DFT results

crystal, symmetry, functional, magnetization M [μ_B/atom]
SrCuCr2O8, No. 2, DFT (r2SCAN), 0.08
CeSi3N5, No. 19, DFT (r2SCAN), 0.11
MgCoRhAl, No. 216, DFT (r2SCAN), 0.00
Tl2ReO2F4, No. 12, r2SCAN+rVV10, 0.00
K2AgMnBr6, No. 12, r2SCAN+U+rVV10, 0.40
C5H3ClCuN2O2, No. 57, r2SCAN+rVV10, 0.00
NaPb2CeTe4, No. 10, r2SCAN+rVV10, 0.12
ScCrNi4, No. 216, DFT (r2SCAN), 0.95
Sr2TaWO6, Fm-3m, r2SCAN+U, 0.00
Mn3Ni20P6, No. 225, DFT (r2SCAN), 0.51
Hf4NiCuSb2, No. 6, DFT (r2SCAN), 0.00
Fr2TlVF6, No. 166, r2SCAN+U, 0.20